Compound; Symmetry; Case; Method; Result
TaNbSiGe; Pmm2, orthorhombic; at 6 gigapascals; PBEsol; "longest Si–neighbour distance in the first coordination sphere 3.169 angstrom; ΔV/V -3.154 %"
hafnium titanium silicide (HfTi₃Si₄); Pmn2₁, orthorhombic; (001) plane strained biaxially by -0.5%; LDA; "longest Si–neighbour distance in the first coordination sphere 2.869 angstrom; strain perpendicular to the (001) plane 0.261 %"
SiSn; Pmma, orthorhombic; (100) plane strained biaxially by -3.6%; PBEsol; "longest Si–neighbour distance in the first coordination sphere 2.537 angstrom; strain perpendicular to the (100) plane 2.728 %"
zirconium titanium silicide (ZrTiSi₂); Pmn2₁, orthorhombic; (001) plane strained biaxially by +0.5%; PBE; "longest Si–neighbour distance in the first coordination sphere 2.954 angstrom; strain perpendicular to the (001) plane -0.254 %"
hafnium titanium nickel silicide (HfTi₂Ni₂Si₃); Pm, monoclinic; (001) plane strained biaxially by +2%; PBEsol; "longest Si–neighbour distance in the first coordination sphere 2.813 angstrom; strain perpendicular to the (001) plane -3.181 %"
Pt₃PdGeSi₃; Pm, monoclinic; (100) plane strained biaxially by +3%; r2SCAN; "longest Si–neighbour distance in the first coordination sphere 2.958 angstrom; strain perpendicular to the (100) plane -2.546 %"
Ti2NbVSi4; Pmmm; -; PBE; longest Si–neighbour distance in the first coordination sphere 2.946 angstrom
Lu₂SiO₅ (lutetium orthosilicate); P2₁/c, monoclinic; (001) plane strained biaxially by -2.25%; PBE; "longest Si–neighbour distance in the first coordination sphere 1.676 angstrom; strain perpendicular to the (001) plane 3.079 %"
CoPt3Si8; Cmmm; +1.5% uniaxial strain along [001]; PBE; "longest Si–neighbour distance in the first coordination sphere 2.975 angstrom; average strain perpendicular to the loading direction -0.540 %"
SiGe; Cm; +3% uniaxial strain along [100]; LDA; "longest Si–neighbour distance in the first coordination sphere 2.431 angstrom; average strain perpendicular to the loading direction -0.658 %"
La₂AuGe₃Si₃; Amm2, orthorhombic; at 2 gigapascals; PBEsol; "longest Si–neighbour distance in the first coordination sphere 2.427 angstrom; ΔV/V -2.230 %"
titanium vanadium niobium silicide (TiV₂NbSi₈); Pmm2, orthorhombic; (001) plane strained biaxially by -1%; r2SCAN; "longest Si–neighbour distance in the first coordination sphere 3.018 angstrom; strain perpendicular to the (001) plane 0.882 %"
Ti₄GeSi₇; C2, monoclinic; uniaxially strained by -3.6% along [010]; PBEsol; "longest Si–neighbour distance in the first coordination sphere 3.177 angstrom; average strain perpendicular to the loading direction 0.260 %"
Gd₂GeSi; Amm2, orthorhombic; (001) plane strained biaxially by -1.6%; PBEsol; "longest Si–neighbour distance in the first coordination sphere 2.521 angstrom; strain perpendicular to the (001) plane 0.758 %"
Ge₃Si₅; Amm2, orthorhombic; uniaxially strained by -0.8% along [010]; LDA; "longest Si–neighbour distance in the first coordination sphere 2.381 angstrom; average strain perpendicular to the loading direction 0.168 %"
GeSi₉; Cm, monoclinic; at 6 gigapascals; PBEsol; "longest Si–neighbour distance in the first coordination sphere 2.358 angstrom; ΔV/V -5.635 %"
GeSi₇; Amm2, orthorhombic; (100) plane strained biaxially by -0.5%; PBEsol; longest Si–neighbour distance in the first coordination sphere 2.388 angstrom
hafnium titanium iridium silicide (HfTiIr₂Si₄); Pm, monoclinic; (001) plane strained biaxially by -1%; PBEsol; "longest Si–neighbour distance in the first coordination sphere 2.783 angstrom; strain perpendicular to the (001) plane 1.205 %"
Ti₄Si₃Ge; P2/m, monoclinic; at 5 gigapascals; PBEsol; "longest Si–neighbour distance in the first coordination sphere 2.844 angstrom; ΔV/V -3.782 %"
Y₂GeSiO₇; Cm, monoclinic; uniaxially strained by -1.5% along [001]; PBE; "longest Si–neighbour distance in the first coordination sphere 1.655 angstrom; average strain perpendicular to the loading direction 0.514 %"
GeSiN₂O; P2₁, monoclinic; (010) plane strained biaxially by -0.75%; PBEsol; "longest Si–neighbour distance in the first coordination sphere 1.735 angstrom; strain perpendicular to the (010) plane 0.160 %"
Si₂GeN₄; P2₁/m, monoclinic; (100) plane strained biaxially by -1.2%; PBEsol; "longest Si–neighbour distance in the first coordination sphere 1.741 angstrom; strain perpendicular to the (100) plane 0.922 %"
orthorhombic SiSe2; Ibam; +0.75% biaxial strain in the (001) plane; r2SCAN+D3(BJ); "longest Si–neighbour distance in the first coordination sphere 2.281 angstrom; strain perpendicular to the (001) plane -0.037 %"
titanium zirconium silicide (Ti₃ZrSi₄); Pmmm, orthorhombic; (010) plane strained biaxially by +0.8%; PBEsol; "longest Si–neighbour distance in the first coordination sphere 2.903 angstrom; strain perpendicular to the (010) plane -1.085 %"
Ge5Si; Imm2; +0.75% biaxial strain in the (001) plane; r2SCAN; "longest Si–neighbour distance in the first coordination sphere 2.422 angstrom; strain perpendicular to the (001) plane -0.523 %"
CoNiGeSi; P2₁, monoclinic; (010) plane strained biaxially by +3%; PBEsol; "longest Si–neighbour distance in the first coordination sphere 2.932 angstrom; strain perpendicular to the (010) plane -2.559 %"
tungsten molybdenum silicide (W₃Mo₂Si₁₀); C2/m, monoclinic; uniaxially strained by -0.5% along [001]; PBEsol; "longest Si–neighbour distance in the first coordination sphere 2.625 angstrom; average strain perpendicular to the loading direction 0.094 %"
ZrHfGe₂Si₂; C2, monoclinic; uniaxially strained by -0.75% along [001]; PBEsol; "longest Si–neighbour distance in the first coordination sphere 3.418 angstrom; average strain perpendicular to the loading direction 0.153 %"
Sn2GeSi3N8; Pm; +1% biaxial strain in the (001) plane; PBEsol; longest Si–neighbour distance in the first coordination sphere 1.807 angstrom
Si3Ge3N8; Pm; +1.2% biaxial strain in the (001) plane; PBE; "longest Si–neighbour distance in the first coordination sphere 1.797 angstrom; strain perpendicular to the (001) plane -0.876 %"
zirconium titanium silicide (ZrTiSi₄); Pmmn, orthorhombic; -; r2SCAN; longest Si–neighbour distance in the first coordination sphere 2.822 angstrom
GeSi₂O₆; C2, monoclinic; uniaxially strained by +1.2% along [001]; PBEsol; "longest Si–neighbour distance in the first coordination sphere 1.632 angstrom; average strain perpendicular to the loading direction -0.236 %"